LDA run on Hf4Se4TeS3 [P3m1, trigonal] (remark: doubtful: it includes the strain energy of another functional's geometry) finished: ΔE_mix vs. P3m1 HfSeTe and P3m1 HfSeS = 8.541 meV per atom